First-principles data

Crystal, System, Theory, Remark, Result
reaction Ru(acac)2(CO)* → Ru(acac)(CO)* + acac* on Al-terminated RuAl(100), acac: acetylacetonate, optB88-vdW//rev-vdW-DF2, the same calculation in rev-vdW-DF2 missed its lab check; no saddle was found on the path, ΔE_max of the proposed path vs. adsorbed reactant 0.40 eV
RhCl2* → RhCl* + Cl* on Rh(111) precovered with 9.9 O/nm², 1.01 nm² cell, optB88-vdW//rev-vdW-DF2, "the same calculation in rev-vdW-DF2 missed its lab check on clean surfaces' barriers; the layer rearranges into a higher form than its reference, and a lower one may exist; the barrier may be too high, as the path starts above the reactants' lowest state; the search may have missed a lower arrangement of the layer; no saddle, and the path may rise further", ΔE_max of the proposed path vs. adsorbed reactant 0.55 eV; height of the proposed path's energy maximum above the individually adsorbed products 0.06 eV
reaction Al(CH3CH(CH2)CH3)2(CH2CHCH2)* → Al(CH3CH(CH2)CH3)2* + CH2CHCH2* on Al/Rh-terminated RhAl(110), -, optB88-vdW//rev-vdW-DF2, "the same calculation in rev-vdW-DF2 missed its lab check; a bond is so stretched that an adsorbate may be little more than its pieces; the barrier may be far too high, as the path may not begin at the reactant's lowest pose; the path may not begin at the reactant's pose; no saddle was found on the path", ΔE_max of the proposed path vs. adsorbed reactant 0.41 eV
decomposition of surface-bound MoOCl2 to surface-bound MoOCl and chlorine adatom on Mo(321), -, RPBE//rev-vdW-DF2, "no saddle, as the path falls straight to the products; the top lies below the separated reactants or products", ΔE_max of the proposed path vs. adsorbed reactant -0.09 eV
Br loss from SiBrI3* to give SiI3* and Br* on the Si-terminated (210) facet of TiSi (axis convention b < c < a), -, r2SCAN+rVV10//rev-vdW-DF2, the same calculation in rev-vdW-DF2 missed its lab check; an adsorbate has partly split; it probably has a faster way to split; no saddle was found on the path, ΔE_max of the proposed path vs. adsorbed reactant 0.21 eV
rearrangement of Hf(NH)Cl* into Hf(HCl)N* on the Hf/N termination of HfN(100), -, optB88-vdW//rev-vdW-DF2, "the same calculation in rev-vdW-DF2 missed its lab check; the program warned about an electronic state; probably too high; no saddle, and the path may rise further; a reactant or product has no intact minimum", ΔE_max of the proposed path vs. adsorbed reactant 3.29 eV
H–I bond scission of HI* to H* + I* over Co(0001), -, optB88-vdW//rev-vdW-DF2, the same calculation in rev-vdW-DF2 missed its lab check; no saddle was found on the path, "ΔE_max of the proposed path vs. adsorbed reactant 0.01 eV; barrier along the proposed path, relative to the gas-phase reactant -0.56 eV"
the reaction AlHBr* → AlBr* + H* on Al-terminated γ-TiAl(110), -, rev-vdW-DF2, this method missed its lab check; no saddle was found on the path, ΔE_max of the proposed path vs. adsorbed reactant 0.06 eV
iodine transfer from adsorbed SiI2N(C(CH3)(NCH3))(CH3) to the Si-terminated (111) face of NiSi2 (forming SiIN(C(CH3)(NCH3))(CH3)* + I*), -, rev-vdW-DF2, this method missed its lab check; no saddle was found on the path, ΔE_max of the proposed path vs. adsorbed reactant 0.00 eV
Cl–H bond scission of HCl* to Cl* + H* over Ru(0001), -, RPBE//rev-vdW-DF2, "no saddle was found on the path; the reactant is unbound in this method, so this means little; the top lies below the separated reactants or products", ΔE_max of the proposed path vs. adsorbed reactant -0.08 eV
the reaction SiFI2* → SiFI* + I* on Si-terminated MnP-type RhSi(011) (axes b < a < c), -, optB88-vdW//rev-vdW-DF2, the same calculation in rev-vdW-DF2 missed its lab check; no saddle was found on the path, ΔE_max of the proposed path vs. adsorbed reactant 0.00 eV
the reaction Ta(CH3)* → Ta* + CH3* on Si-terminated TaSi2(10-12), -, r2SCAN+rVV10//rev-vdW-DF2, "the same calculation in rev-vdW-DF2 missed its lab check; an earlier saddle may be higher; no saddle, and the path may rise further", ΔE_max of the proposed path vs. adsorbed reactant 0.52 eV
surface decomposition of TiBr4* to TiBr3* + Br* on the Al termination of Al3Ti(110), -, optB88-vdW//rev-vdW-DF2, the same calculation in rev-vdW-DF2 missed its lab check; the program warned about an electronic state; no saddle was found on the path, ΔE_max of the proposed path vs. adsorbed reactant 0.27 eV
the reaction SiCl2OH* → SiCl2* + OH* on Si-terminated tetragonal WSi2(112), -, RPBE//rev-vdW-DF2, "no saddle, as the path falls straight to the products; the top lies below the separated reactants or products", ΔE_max of the proposed path vs. adsorbed reactant -0.04 eV
the reaction Nb(CH3O)4* → Nb(CH3O)3* + CH3O* on Si-terminated NbSi2(10-12), -, optB88-vdW//rev-vdW-DF2, the same calculation in rev-vdW-DF2 missed its lab check; no saddle was found on the path, ΔE_max of the proposed path vs. adsorbed reactant 0.02 eV
"Ni(PF3)4(ads) → Ni(PF3)3(ads) + PF3(ads) on δ-Ni2Si(100) with Ni termination, axes b < a < c", -, RPBE//rev-vdW-DF2, "the barrier may be too low, as DFT didn't follow the whole path; no saddle, as the path falls straight to the products; a reactant or product has no intact minimum; the reactant is unbound in this method, so this means little", ΔE_max of the proposed path vs. adsorbed reactant 0.58 eV
reaction of adsorbed Mo(NH)Cl3 to form adsorbed Mo(HCl)NCl2 at the molybdenum/nitrogen-terminated (001) face of beta-phase Mo2N, -, rev-vdW-DF2, this method missed its lab check; the program warned about an electronic state; no saddle was found on the path, ΔE_max of the proposed path vs. adsorbed reactant 2.19 eV
scission of Si3H8* into SiH3SiH2SiH2* and H* on the (011) face of IrSi terminated by Si (axes b < a < c), -, r2SCAN+rVV10//rev-vdW-DF2, the same calculation in rev-vdW-DF2 missed its lab check; it probably has a faster way to split; no saddle was found on the path; the top lies below the separated reactants or products, "ΔE_max of the proposed path vs. adsorbed reactant -0.04 eV; barrier along the proposed path, relative to the gas-phase reactant -0.74 eV"
reaction Co(CO)4* → Co(CO)3* + CO* on Si-terminated CoSi2(111) precovered with 3.6 CO per nm², 1.12 nm² cell, rev-vdW-DF2, "this method missed its lab check on clean surfaces' barriers; the barrier may be far too high, as the top wasn't joined to the reactant; no saddle, as the path falls straight to the products", "ΔE_max of the proposed path vs. adsorbed reactant 0.27 eV; barrier along the proposed path, relative to the gas-phase reactant -1.47 eV"
reaction Ta(N(CH3)2)3(NH)* → Ta(N(CH3)2)2(NH)* + N(CH3)2* on N-terminated ε-TaN(10-11), -, r2SCAN+rVV10//rev-vdW-DF2, the same calculation in rev-vdW-DF2 missed its lab check; no saddle was found on the path, ΔE_max of the proposed path vs. adsorbed reactant 0.45 eV
SiF2CH3* → SiFCH3* + F* on the Si-terminated (10-11) surface of hexagonal MoSi2, -, RPBE//rev-vdW-DF2, no saddle was found on the path, ΔE_max of the proposed path vs. adsorbed reactant 0.20 eV
SiBrCl3* → SiCl3* + Br* on the Si/Ti-terminated C54-TiSi2(131) surface (lattice parameters a < b < c), -, RPBE//rev-vdW-DF2, "no saddle was found on the path; the reactant is unbound in this method, so this means little; the top lies below the separated reactants or products", ΔE_max of the proposed path vs. adsorbed reactant -0.01 eV
elementary step CHCHCCCH* → CHCHC* + CHC* on NiSi(111) with mixed Ni/Si termination, -, rev-vdW-DF2, this method missed its lab check; no saddle was found on the path, ΔE_max of the proposed path vs. adsorbed reactant 1.77 eV
Al(CH3CH(CH2)CH3)I* → Al(CH3CH(CH2)CH3)* + I* on Al-terminated Al3Ta(110), -, rev-vdW-DF2, this method missed its lab check; no saddle was found on the path, ΔE_max of the proposed path vs. adsorbed reactant 0.34 eV
the reaction AlH3Cl* → AlH3* + Cl* on Al/Ni-terminated NiAl(110), -, rev-vdW-DF2, this method missed its lab check; no saddle was found on the path; the top lies below the separated reactants or products, ΔE_max of the proposed path vs. adsorbed reactant 0.51 eV
decomposition of surface-bound AlH3Cl to surface-bound AlH2Cl and hydrogen adatom on Ir(111), -, RPBE//rev-vdW-DF2, a bond is so stretched that an adsorbate may be little more than its pieces; no saddle was found on the path, ΔE_max of the proposed path vs. adsorbed reactant 0.17 eV
reaction CuCl* → Cu* + Cl* on Al-terminated θ-CuAl2(001) precovered with 4.1 CH3 per nm², 1.46 nm² cell, rev-vdW-DF2, "this method missed its lab check on clean surfaces' barriers; the surface itself rearranges; an adsorbed state may be short-lived; it may split as it lands; no saddle, as the path falls straight to the products", ΔE_max of the proposed path vs. adsorbed reactant 0.04 eV
Al(CH3)3* dissociation to Al(CH3)2* and CH3* on Al–Co-terminated CoAl(110) with an adlayer of 14.3 Al atoms nm⁻², 0.91 nm² cell, rev-vdW-DF2, "this method missed its lab check on clean surfaces' barriers; an adsorbed state may be short-lived; it may split as it lands; no saddle, as the path falls straight to the products; DFT didn't follow the whole path; the top lies below the separated reactants or products", ΔE_max of the proposed path vs. adsorbed reactant -0.06 eV
the reaction SiH3OH* → SiH2OH* + H* on Si-terminated Mo3Si(110), -, RPBE//rev-vdW-DF2, no saddle was found on the path; the top lies below the separated reactants or products, "ΔE_max of the proposed path vs. adsorbed reactant 0.20 eV; barrier along the proposed path, relative to the gas-phase reactant -0.76 eV"
the reaction Co(CH3N(CH2)CH2CH2N(CH3)CH3)Cl2* → CoCl2* + CH3N(CH2)CH2CH2N(CH3)CH3* on Co/Si-terminated CoSi(100), -, r2SCAN+rVV10//rev-vdW-DF2, "the same calculation in rev-vdW-DF2 missed its lab check; the energy of spin polarization is rev-vdW-DF2's; no saddle, as the path falls straight to the products; the slab's lower magnetic state isn't used", ΔE_max of the proposed path vs. adsorbed reactant 0.11 eV